First-principles data

At the LDA (VWN) level, RhIn2 (P4/mmm) shows a DOS near EF (about ±0.2 eV) of 0.510 states/eV per atom and a mean Fermi speed of 6.876 10⁵ m/s.